Calculated properties

At the DFT-HSE06 level, interstitial C in monoclinic ZrO2 (P21/c) (net spin 0 μB at charge 0 and 1 μB at charge -1, in a metastable form at charge 0) (remark: one charge is never the lowest (negative U); such values missed their lab check) shows a Franck–Condon energy EFC in final charge state 0, from the ground-state geometry of initial charge state -1 of 1.50 eV, a Huang–Rhys S of the final charge state 0 after a vertical transition at the geometry of charge state -1 of 41, an effective phonon energy ħΩ in charge state 0, along the 0/-1 configuration coordinate of 33 meV, a Franck–Condon energy EFC in final charge state -1, from the ground-state geometry of initial charge state 0 of 1.43 eV, a Huang–Rhys S of the final charge state -1 after a vertical transition at the geometry of charge state 0 of 32 and an effective phonon energy ħΩ in charge state -1, along the 0/-1 configuration coordinate of 40 meV. According to HISS, a Hg dopant on a Mg site (Hg(Mg)) in rock-salt magnesium monoxide (overall spin moment 2 μB when the defect charge is +2, 1 μB when it is +1) (remark: such values missed their lab check) has a Franck–Condon energy EFC in final charge state +2, from the ground-state geometry of initial charge state +1 of 1.06 eV, a Huang–Rhys S of the final charge state +2 after a vertical transition at the geometry of charge state +1 of 16, an effective phonon energy ħΩ in charge state +2, along the +2/+1 configuration coordinate of 57 meV, a Franck–Condon energy EFC in final charge state +1, from the ground-state geometry of initial charge state +2 of 1.18 eV, a Huang–Rhys S of the final charge state +1 after a vertical transition at the geometry of charge state +2 of 17 and an effective phonon energy ħΩ in charge state +1, along the +2/+1 configuration coordinate of 61 meV. At the HISS level, La on Zr's site in HfZrO4 (Pc) (net spin 3 μB at charge +2 and 2 μB at charge +1) (remark: the same atoms are lower as another defect; the spin is unsure; such values missed their lab check) shows a Franck–Condon energy EFC in final charge state +2, from the ground-state geometry of initial charge state +1 of 1.34 eV, a Huang–Rhys S of the final charge state +2 after a vertical transition at the geometry of charge state +1 of 43, an effective phonon energy ħΩ in charge state +2, along the +2/+1 configuration coordinate of 27 meV, a Franck–Condon energy EFC in final charge state +1, from the ground-state geometry of initial charge state +2 of 1.50 eV, a Huang–Rhys S of the final charge state +1 after a vertical transition at the geometry of charge state +2 of 45 and an effective phonon energy ħΩ in charge state +1, along the +2/+1 configuration coordinate of 29 meV. According to HISS, a Pd dopant on an Al site (Pd(Al)) in wurtzite aluminium nitride (overall spin moment 1 μB when the defect charge is +2, 2 μB when it is +1) (remark: such values missed their lab check) has a Franck–Condon energy EFC in final charge state +2, from the ground-state geometry of initial charge state +1 of 0.61 eV, a Huang–Rhys S of the final charge state +2 after a vertical transition at the geometry of charge state +1 of 8.6, an effective phonon energy ħΩ in charge state +2, along the +2/+1 configuration coordinate of 60 meV, a Franck–Condon energy EFC in final charge state +1, from the ground-state geometry of initial charge state +2 of 0.69 eV, a Huang–Rhys S of the final charge state +1 after a vertical transition at the geometry of charge state +2 of 9.5 and an effective phonon energy ħΩ in charge state +1, along the +2/+1 configuration coordinate of 63 meV.